{"formula": "Pd3Te4", "sg": "C2/m", "xc": "r²SCAN+rVV10", "magnetic moment per atom [μ_B/atom]": 0.00}
{"formula": "monoclinic MgSc5N6", "sg": "#12", "xc": "r²SCAN", "magnetic moment per atom [μ_B/atom]": 0.00}
{"formula": "TiPd2Zn", "sg": "I4/mmm", "xc": "r²SCAN", "magnetic moment per atom [μ_B/atom]": 0.00}
{"formula": "wurtz-stannite Cu2MgSiSe4", "xc": "HSEsol", "magnetic moment per atom [μ_B/atom]": 0.00}
{"formula": "triclinic PrY17Ir6O36", "sg": "#1", "xc": "r²SCANh", "remark": "4f moments left out", "magnetic moment per atom [μ_B/atom]": 0.00}
{"formula": "K4Sn2Si3O12", "sg": "R-3c", "xc": "PBE0", "magnetic moment per atom [μ_B/atom]": 0.00}
{"formula": "tetragonal AgCuCdSnSe4", "sg": "#82", "xc": "r²SCAN+rVV10", "magnetic moment per atom [μ_B/atom]": 0.00}
{"formula": "CoTh3Te2", "sg": "Cmcm", "xc": "r²SCAN", "remark": "the magnetic order is undecided", "magnetic moment per atom [μ_B/atom]": 0.00}
{"formula": "cubic Sc4RhIn3", "sg": "#229", "xc": "r²SCAN", "magnetic moment per atom [μ_B/atom]": 0.00}
{"formula": "monoclinic Tl3Al13S21", "sg": "#8", "xc": "HSE06", "magnetic moment per atom [μ_B/atom]": 0.00}
{"formula": "monoclinic Sr7CaTi12O32", "sg": "#8", "xc": "HSE06", "magnetic moment per atom [μ_B/atom]": 0.00}
{"formula": "Chevrel-type CdMo6Se8", "xc": "r²SCAN", "magnetic moment per atom [μ_B/atom]": 0.00}
{"formula": "trigonal Ra5Ta4O15", "sg": "#164", "xc": "r²SCAN", "magnetic moment per atom [μ_B/atom]": 0.00}
{"formula": "trigonal Pt2SnSe3", "sg": "#164", "xc": "r²SCAN+rVV10", "magnetic moment per atom [μ_B/atom]": 0.00}
{"formula": "monoclinic CuCrP2Se6", "sg": "#15", "xc": "r²SCAN+rVV10", "remark": "the magnetic order is undecided", "magnetic moment per atom [μ_B/atom]": 0.00}
{"formula": "tetragonal YZrSn", "sg": "#139", "xc": "r²SCAN+rVV10", "magnetic moment per atom [μ_B/atom]": 0.50}